Calculated properties

## wurtzite GaP (P6_3mc)
r²SCAN-L results
electron effective mass: 0.20 electron masses
observed: GaP (F-43m): electron mass 0.25 m_e (n-type, cyclotron mass, B along [100], pulsed-field cyclotron resonance)

## ordered K0.5Na0.5CdSb (P-3m1)
GGA-PBEsol results
formation energy: -0.33 eV per atom

## Ga4Au2ReFe (P2/m), SL with (m, n) = (2, 2)
HISS results
magnetic moment: 0.31 μB per atom

## Al4IrCu (P4/mmm), SL with (m, n) = (1, 1)
HSE results
density of states within about 0.4 eV of the Fermi level: 0.338 states/eV per atom

## Cu2HgSbSe2S2 (Cm), SL with (m, n) = (2, 2)
HSE results
remark: doubtful: it includes the strain energy of another functional's geometry
formation energy: -0.20 eV per atom

## AlSnGaNi2 (P2/m), SL with (m, n) = (1, 1)
r²SCAN results
calculated band gap: 0.00 eV

## GaAu3Ca (I4mm)
r²SCAN results
density of states within about 0.4 eV of the Fermi level: 0.369 states/eV per atom

## RuCoFeCr (Pmm2), SL with (m, n) = (4, 4)
r²SCAN results
remark: doubtful
volume: 12.6 Å³ per atom

## Cd2Pd3Ni3 (P-3m1), SL with (m, n) = (2, 2)
PBEsol+DMFT results
largest lasting moment of a d shell in the paramagnet: 0.425 μB
largest instantaneous moment of a d shell: 1.005 μB
mass enhancement of the quasiparticles: 2.705

## LaAgCdP2 (P3m1)
r²SCAN results
formation energy: -0.83 eV per atom

## Ag2Zn4NiFe (P4/mmm)
PET-OMat-S (machine-learned potential) results
volume: 14.2 Å³ per atom

## LiNbO3-type TaLiO3
r²SCAN results
remark: doubtful
hole mass (harmonic mean over directions): 1.846 m_e

## Zr3GaC (Cmcm)
GGA-PBEsol results
volume: 17.3 Å³ per atom

## SnPd5 (Cmmm)
r²SCAN results
reflectance at 589 nm: 61.73 %
refractive index at 589 nm: 2.311
extinction coefficient at 589 nm: 3.632
extinction coefficient at 193 nm: 1.641

## PdPtZr3Hf3 (R3), SL with (m, n) = (1, 1)
r²SCAN results
density of states within about 0.4 eV of the Fermi level: 1.031 states/eV per atom

## ordered RbSr0.5Ca0.5P (P-4m2)
HSE results
hole mass (harmonic mean over directions): 1.067 m_e

## PbAgNi2 (I4/mmm)
MACE-MPA-0 (machine-learned potential) results
bulk modulus: 105 GPa

## Al4CoFe3 (P4/mmm)
SevenNet-l3i5 (machine-learned potential) results
volume: 11.8 Å³ per atom

## YbNaSe2 (P6_3/mmc)
r²SCAN-L results
electron effective mass: 0.55 electron masses

## SrS3 (Aea2)
r²SCAN results
volume: 25.2 Å³ per atom

## Li2GeTe3 (Imm2)
PET-OMAD-S+D3(BJ) (machine-learned potential) results
highest zone-centre vibration of the computed cell: 387.4 cm⁻¹

## La2PdPtGe4 (C2/m), 2 + 2 superlattice
GGA-PBEsol results
volume: 20.6 Å³ per atom

## PtNiCoFe (Pmm2), SL with (m, n) = (1, 1)
PET-OMat-S (machine-learned potential) results
volume: 12.4 Å³ per atom

## Pb3Fe2Mn4Ge3 (Pmmm), SL with (m, n) = (1, 1)
GGA-PBEsol results
formation energy: 0.13 eV per atom